Calculated properties

Q: What does HSE06 give for a Mg dopant on an In site (MgIn) (next to 2 As and 2 P) in tetragonal In3PAsSb [P-4m2, no. 115] (substituted fraction x = 1/12) (remark: doubtful: it includes the strain energy of another functional's geometry)?
A: The substitution energy is 0.2 eV.

Task: estimate the r2SCAN result for Ir substituting for Pt (next to 8 Pt and 4 Zn) in Pt5Pd2Zn [I4/mmm] (1 in 25).
Answer: substitution energy 0.4 eV

Q: What does MACE-MPA-0 (machine-learned potential) give for an I dopant on a S site (IS) (6-fold site) in trigonal SnNb6S8 [P-3, no. 147] (substituted fraction x = 1/16)?
A: The substitution energy is 3.2 eV.

Task: estimate the r2SCAN result for Zr substituting for Ti in Ti2VAu [P42/mmc] (1 in 16).
Answer: substitution energy 0.4 eV

Task: estimate the vdW-DF2 result for an In dopant on a Hg site (InHg) in monoclinic HgSr2O2Br2 [C2/m, no. 12] (substituted fraction x = 1/4) (remark: doubtful: it includes the strain energy of another functional's geometry).
Answer: substitution energy -0.5 eV

Q: What does PBEsol give for a Li dopant on a Ga site (LiGa) in chalcopyrite GaCuTe2 [I-42d, no. 122] (substituted fraction x = 1/8)?
A: The substitution energy is -0.2 eV.

Task: estimate the MACE-MPA-0 (machine-learned potential) result for O substituting for N in r-BN [R3m] (1 in 32) (remark: doubtful: it includes the strain energy of another functional's geometry).
Answer: substitution energy -0.7 eV

Q: What does LDA give for a Sb dopant on a Te site (SbTe) (next to 3 Ta) in trigonal W3TaSe6Te2 [P3m1, no. 156] (substituted fraction x = 1/6) (remark: doubtful: it includes the strain energy of another functional's geometry)?
A: The substitution energy is 0.5 eV.

Task: estimate the HSE06 result for a Ni dopant on a Co site (NiCo) in orthorhombic Ga2Co [Fddd, no. 70] (substituted fraction x = 1/12) (remark: doubtful: it includes the strain energy of another functional's geometry).
Answer: substitution energy -1.0 eV

Q: What does r2SCAN+D3(BJ)-ATM give for F substituting for O (5-fold site) in Sr2ZnTeO6 [C2/m] (1 in 24)?
A: The substitution energy is 0.0 eV.

Q: What does mBEEF give for a Zn dopant on a Si site (ZnSi) in spinel Mg2SiO4 (substituted fraction x = 1/8) (remark: doubtful: it includes the strain energy of another functional's geometry)?
A: The substitution energy is 9.0 eV.

Task: estimate the AM05 result for Pb substituting for Sb in Y5Sb3 [P63/mcm] (1 in 12) (remark: doubtful: it includes the strain energy of another functional's geometry).
Answer: substitution energy 1.1 eV

Task: estimate the PBEsol result for a Ru dopant on a W site (RuW) in hexagonal Rh3W [P6_3/mmc, no. 194] (substituted fraction x = 1/6).
Answer: substitution energy 1.5 eV

Task: estimate the HSE06 result for a Pb dopant on a Sn site (PbSn) (site 7 of 8) in monoclinic Sn8Ge3Si5 [Pm, no. 6] (substituted fraction x = 1/16) (remark: doubtful: it includes the strain energy of another functional's geometry).
Answer: substitution energy 0.5 eV

Q: What does OFR2 give for Al substituting for Ni in Ni3Si [Pm-3m] (1 in 24) (remark: doubtful: it includes the strain energy of another functional's geometry)?
A: The substitution energy is -0.2 eV.

Q: What does r2SCAN+SOC give for a Ta dopant on an Y site (TaY) (14-fold site) in hexagonal In2NiY6 [P-62m, no. 189] (substituted fraction x = 1/18)?
A: The substitution energy is 1.1 eV.

Q: What does SCAN+rVV10 give for W substituting for Ga in alpha-Ga2O3 [R-3c] (1 in 16) (remark: doubtful: it includes the strain energy of another functional's geometry)?
A: The substitution energy is 3.4 eV.

Task: estimate the r2SCAN+SOC result for a Pb dopant on a Ga site (PbGa) (4-fold site) in triclinic Ga2In4N5As [P1, no. 1] (substituted fraction x = 1/4) (remark: doubtful: it includes the strain energy of another functional's geometry).
Answer: substitution energy 1.7 eV

Q: What does PET-OMAD-S (machine-learned potential) give for a Bi dopant on a Sn site (BiSn) (site 3 of 3) in orthorhombic Sn4Pt3La2Mg [C222, no. 21] (substituted fraction x = 1/12)?
A: The substitution energy is 0.3 eV.

Q: What does PBEsol give for a Mg dopant on a Ni site (MgNi) in ilmenite TiNiO3 [R-3, no. 148] (substituted fraction x = 1/8) (remark: not the ground state)?
A: The substitution energy is -4.6 eV.

Task: estimate the rVV10 result for a Te dopant on a S site (TeS) (site 4 of 4) in triclinic SnW2S4Se2 [P1, no. 1] (substituted fraction x = 1/16).
Answer: substitution energy 0.9 eV

Task: estimate the PET-OMat-S (machine-learned potential) result for a Mn dopant on a Ta site (MnTa) in monoclinic TaTe4 [C2/c, no. 15] (substituted fraction x = 1/6).
Answer: substitution energy 1.4 eV

Q: What does PET-MAD-S 1.6 (machine-learned potential) give for a Bi dopant on a Ti site (BiTi) in CdI2-type TiTe2 (substituted fraction x = 1/9) (remark: doubtful: it includes the strain energy of another functional's geometry)?
A: The substitution energy is 2.6 eV.

Q: What does r2SCAN give for a Fe dopant on a Pt site (FePt) in cubic Ag3Pt [Pm-3m, no. 221] (substituted fraction x = 1/8) (remark: doubtful: the run may have ended in a false, metastable or unconverged electronic or spin state)?
A: The substitution energy is 1.5 eV.

Q: What does r2SCAN give for Ba substituting for La (12-fold site) in La2Sn5 [P2/m] (1 in 8) (remark: doubtful)?
A: The substitution energy is 0.9 eV.

Q: What does HSE06 give for a Pb dopant on a Nb site (PbNb) in Cr3Si-type AlNb3 (substituted fraction x = 1/24)?
A: The substitution energy is 0.1 eV.

Task: estimate the r2SCAN result for a Fe dopant on a Rh site (Fe_Rh) in cubic CuRhV6 [Pm-3, no. 200] (substituted fraction x = 1/4).
Answer: substitution energy 1.1 eV

Q: What does PBEsol give for a Pb dopant on a Sn site (PbSn) in hexagonal SnPd2Ca [P6_3/mmc, no. 194] (substituted fraction x = 1/8)?
A: The substitution energy is 0.8 eV.

Q: What does r2SCAN+D4 give for a Sb dopant on a Se site (SbSe) (next to 3 Cd and 1 Mg) in tetragonal ZnCd6MgSe8 [P-42m, no. 111] (substituted fraction x = 1/16) (remark: doubtful)?
A: The substitution energy is 2.7 eV.

Q: What does r2SCAN give for a N dopant on an O site (NO) in cubic WNiSrRaO6 [F-43m, no. 216] (substituted fraction x = 1/24) (remark: not the ground state)?
A: The substitution energy is 4.8 eV.

Task: estimate the PET-OMat-S (machine-learned potential) result for an As dopant on a P site (AsP) (next to 2 Pd and 2 Si) in orthorhombic PdSi2P3 [Imm2, no. 44] (substituted fraction x = 1/15).
Answer: substitution energy 0.3 eV

Task: estimate the r2SCAN+SOC result for a Bi dopant on a Ca site (BiCa) in orthorhombic CaBaGe [Pnma, no. 62] (substituted fraction x = 1/8).
Answer: substitution energy 0.8 eV